First-principles data

| Formula | Symmetry | Case | Functional | Remark | Result |
|---|---|---|---|---|---|
| Au1 Ga2 La1 Zn1 | I-4m2 | - | GGA-PBEsol | - | B0 94 GPa |
| Ag4 Pd1 Sc1 | F-43m | - | vdW-DF2 | - | E_form -0.1 eV/atom |
| B2 Ga1 Sb3 | P3m1 | - | PET-OMAD-S (machine-learned potential) | - | volume per atom 21 Å³ per atom |
| Ge9C | R3m | -1.6% uniaxial strain along [0001] | GGA-PBEsol | without LO-TO splitting | top zone-centre optical mode 631 cm-1 |
| Nb1 Si1 Ta1 | Fmmm | - | SevenNet-l3i5 (machine-learned potential) | - | volume per atom 16 Å³ per atom |
| Y4Sc | I4/m | - | PET-MAD-S 1.6 (machine-learned potential) | - | B0 37 GPa |
| Mg2Si | Fm-3m | +1% biaxial strain in the (111) plane | SevenNet-0+D3(BJ) (machine-learned potential) | - | lowest zone-center optical phonon frequency (negative if imaginary) 216.4 cm-1 |
| CdMgZnSSe2 | Cc | -1.5% uniaxial strain along [010] | HSE | - | calculated minimum direct energy gap 2.693 eV |
| Br5 Cl1 Pb2 Zn1 | Cm | - | r²SCAN | - | avg. NN distance at the Zn site (6 neighbors) 2.648 Å |
| ordered Cs0.5Rb0.5AsH | Cm | - | HSE | - | volume per atom 29 Å³ per atom |
| Ag1 Au4 Sn3 | Pmm2 | [001] axis strained uniaxially by -1% | PET-OMat-S (machine-learned potential) | - | volume per atom 23 Å³ per atom |
| Cd5Hg2S6Se | Imm2 | - | vdW-DF-C09 | - | electron effective mass m* 0.06 mₑ |
| Li1 O2 V1 | P63/mmc | - | PBEsol+DMFT | - | largest paramagnetic-state d-shell local moment at long times 0.042 μ_B; largest instantaneous d-electron local moment 1.616 μ_B |
| Ca1 In4 Mg1 O8 | Pm | - | r²SCAN | - | volume per atom 14 Å³ per atom |
| S6 Ti1 Zr2 | C2/m | - | r2SCAN+rVV10 | - | calculated band gap 0.7 eV |
| Bi1 Ge2 Mg2 P3 | C2 | - | DD-RSH-CAM | - | calculated band gap 1.3 eV |